Simulation summary

Q: What does r2SCAN+rVV10//rev-vdW-DF2 give for the reaction Mo((CH3)3CN)2(N(CH3)2)2* → Mo(CH3C(CH2)(CH3)N)((CH3)3CN)(N(CH3)2)2* + H* on Mo(110) precovered with 11.4 Si per nm² (cell cross-section 1.75 nm^2) (remark: the same calculation in rev-vdW-DF2 missed its lab check on clean surfaces' barriers; the surface itself rearranges)?
A: The intrinsic activation energy of the surface step, from the adsorbed reactant is 1.47 eV.

Task: estimate the optB88-vdW//rev-vdW-DF2 result for CHCC* dissociation to CCC* + H* at the (10-15) surface of ruthenium (remark: the same calculation in rev-vdW-DF2 missed its lab check).
Answer: intrinsic activation energy of the surface step, from the adsorbed reactant 1.29 eV